Calculated properties

r²SCAN run on Zn₂CaBa in #26 finished: formation enthalpy = -0.19 eV per atom
r²SCAN run on IrCaNaH₆ in #216 finished: formation enthalpy = -0.65 eV per atom
r²SCAN run on EuPtZn2Ge in I4mm finished: formation enthalpy = -0.68 eV per atom
r²SCAN run on RbSrAlF6 in F-43m finished: formation enthalpy = -3.79 eV per atom
GGA-PBE run on Be₂PN₃ in #36 finished: formation enthalpy = -0.98 eV per atom
PBE0 run on cubic scandium(III) fluoride finished: formation enthalpy = -4.20 eV per atom; vs measured: formation enthalpy = -1629.2 kJ/mol (298 K)
r²SCAN run on U2TaWN6 in P-1 finished: formation enthalpy = -1.29 eV per atom
r²SCAN run on Ni₃Ta₃Si₂B in #189 finished: formation enthalpy = -0.51 eV per atom
r2SCAN+rVV10 run on ZrIBr in R-3m finished: formation enthalpy = -1.24 eV per atom
r2SCAN+U run on MnB₂O₄ in #4 finished: formation enthalpy = -2.50 eV per atom
r²SCAN run on Mg₄BeH₂₈B₆ in #81 finished: formation enthalpy = -0.21 eV per atom
r²SCAN run on Ni₄CoLaH₆ in #156 finished: formation enthalpy = -0.23 eV per atom